Computed values

At the PBEsol level, Ti4Mn4Al in R-3 shows a volumetric mass density of 6.20 g/cm³, a formation energy ΔEcp relative to the most competing phases of 63 meV per atom and a DOS(EF) of 1.02 per eV per atom.

According to r2SCAN+rVV10, RuNF2 in P21/c has a V/N of 11.2 Å³ per atom.

According to rev-vdW-DF2, LiSn2As2 in P-3m1 has a calculated band gap of 0.00 eV.

According to r2SCAN, AlSi4C4N in P3m1 has a G-modulus of 181 GPa and a tensile modulus of 428 GPa.

According to r2SCAN+rVV10, GeSbAsSe₅ in P2₁/c has a volumetric mass density of 5.21 g/cm³, a formation energy ΔEcp relative to the most competing phases of 9 meV per atom and a cohesive energy of 3.16 eV per atom.

At the r2SCAN level, SrLaNiCoO₆ in I-4 shows a V/N of 11.1 Å³ per atom.

At the r2SCAN level, Cu5Si2S in P21/m shows a formation energy per atom of -0.13 eV per atom.

According to r2SCAN+U+rVV10, NiSnO₃ in Pmn2₁ has a net magnetic moment μ of 0.00 Bohr magnetons per atom.